Calculated properties

SrBeSi in P63/mmc / r²SCAN / ΔHf: -0.33 eV atom⁻¹
potassium metaperiodate in #141 / r²SCAN / ΔHf: -0.71 eV atom⁻¹ [lab value: KIO4 (I41/a): formation enthalpy = -467.2 kJ/mol (298 K)]
Rh5Sc2LiB2 in #123 / r²SCAN / ΔHf: -0.73 eV atom⁻¹
Nb2MoB8 in C2/m / PBE / ΔHf: -0.51 eV atom⁻¹
Bi2InO6 in P42/mnm / r²SCAN / ΔHf: -1.21 eV atom⁻¹
GdBa2KTe4 in #42 / r2SCAN+rVV10 / ΔHf: -1.79 eV atom⁻¹
Co2O2(SO4)·3H2O in #1 / r2SCAN+rVV10 / ΔHf: -1.22 eV atom⁻¹
MnRh2Ge in #139 / r²SCAN / ΔHf: -0.55 eV atom⁻¹